r2SCAN predicts that a Ti<sub>Zr</sub> center in TaZr<sub>2</sub>C<sub>2</sub>N (I4/mmm, #139) (1 of 10 replaced) has a lattice parameter a of 3.243 Å, a unit cell dimension c of 13.67 Å, a mean distance between the dopant and its 6 nearest neighbours of 2.255 Å and a relative change in volume per atom of -1.390 %. PBEsol gives a (11-20)-oriented surface of ordered Si<sub>0.5</sub>Ge<sub>0.25</sub>Sn<sub>0.25</sub> (R3m, #160) (H-passivated thin film, t = 4.1 Å) an electron affinity of 3.06 eV. PBE gives a (110)-oriented surface of Ba<sub>2</sub>Te<sub>3</sub> (I4<sub>1</sub>md, #109) (film 7.0 angstroms in thickness) an ionisation energy of 4.16 eV. PBEsol predicts that ordered InP<sub>0.6</sub>As<sub>0.4</sub> (R3m, #160) has a volume per atom of 26.5 Å³/atom.